{"formula": "Sc₂BiSbSe₂Te₄", "sg": "Pm", "xc": "DFT (PBE)", "energy of mixing ΔE_mix (reference states: BiSb₃Se₂Te₄ and BiSc₃Se₂Te₄, both in space group P1) [meV/atom]": 18.16}